Computed values

r2SCAN+U+rVV10 gives CrF₅(010) [Pbcm] (terminated by 2 F, with F and Cr beneath) a surface energy of 0.13 J/m².
r2SCAN gives ThPS(001) [P4/nmm] (S-terminated, with Th beneath) a surface energy of 0.48 J/m².
r2SCAN predicts that the (20-3) surface of SrP3 [C2/m] (ending in SrP5 over SrP) has a surface energy of 0.77 J/m².
r2SCAN+rVV10 gives C₂H₁₂N₆O₆S₂Zn(100) [Fdd2] (H-terminated, with N (out of NO), 2 H (out of H₃N), CNS (out of CNSO), O (out of CNSO), O, H, HN (out of H₃N), O (out of NO), H, ZnH₂ and NO beneath) a surface energy of 0.32 J/m².
r2SCAN predicts that hexagonal tungsten bronze-type AlF₃(010) (terminated by a half layer of Al, with F beneath) has a surface energy of 0.78 J/m².
r2SCAN+rVV10 predicts that Ca₂Sb₂S₅(001) [P2₁/c] (Sb-terminated, with S, Sb and S beneath) has a surface energy of 0.45 J/m².
r2SCAN gives a (010) slab of LaYO₂(O₂) [Cm] (LaYO2(O2)-terminated, with LaYO2(O2) beneath) a surface energy of 1.13 J/m².
r2SCAN predicts that beta-OsP₄(22-1) (terminated by 2 P, with Os₃P₈ beneath) has a surface energy of 1.80 J/m².
r2SCAN gives ZrRhGe(100) [Pnma] (Zr-terminated, with Rh beneath) a surface energy of 2.17 J/m².
r2SCAN+rVV10 predicts that Ge₅Te₆(10-1) [C2/m] (Ge₅Te₆-terminated, with Ge₅Te₆ beneath) has a surface energy of 0.34 J/m².
r2SCAN predicts that ThNi₂B₂C(112) [I4/mmm] (B-terminated, with ThNi₂C beneath) has a surface energy of 1.54 J/m².
r2SCAN gives Cs₂TcF₆(01-11) [P-3m1] (terminated by 2 F, with F beneath) a surface energy of 0.18 J/m².
r2SCAN+rVV10 gives the (-111) surface of BiTe2Br4 [P-1] (ending in Br over Br and Br) a surface energy of 0.18 J/m².
r2SCAN predicts that the (101) surface of AgCu2SbS4 [I-42m] (ending in half a plane of Ag over S) has a surface energy of 0.35 J/m².
r2SCAN predicts that the (11-20) surface of Ba3MgPtO6 [R-3c] (ending in 2 Ba over 2 O) has a surface energy of 0.92 J/m².
r2SCAN+U gives Sr₂FeTaO₆(10-1) [P2₁/c] (terminated by a half layer of O, with a half layer of O and O beneath) a surface energy of 1.41 J/m².
r2SCAN+rVV10 predicts that the (-111) surface of PtB2S4O16 [P-1] (ending in O over BO) has a surface energy of 0.41 J/m².
r2SCAN predicts that VS(21-30) [P6₃/mmc] (S-terminated, with 2 V, S and S beneath) has a surface energy of 1.44 J/m².
r2SCAN+rVV10 gives TiS₃(10-1) [P2₁/m] (terminated by a half layer of S, with Ti, a half layer of S and S beneath) a surface energy of 0.38 J/m².
r2SCAN gives Rh₆GaAl₅(001) [Cmmm] (terminated by a half layer of GaAl₂, with 3 Rh beneath) a surface energy of 2.26 J/m².
r2SCAN gives MnP-type IrSi(001) (Si-terminated, with Ir beneath) a surface energy of 2.35 J/m².
r2SCAN+rVV10 predicts that MgMoTeO₆(001) [P2₁2₁2] (terminated by 2 O, with Mo beneath) has a surface energy of 0.27 J/m².
r2SCAN+rVV10 gives BaAs₃(110) [C2/m] (As-terminated, with Ba beneath) a surface energy of 0.81 J/m².
r2SCAN+rVV10 predicts that the (103) surface of Y2Se3 [Fddd] (ending in Y2Se3 over Y2Se3) has a surface energy of 0.62 J/m².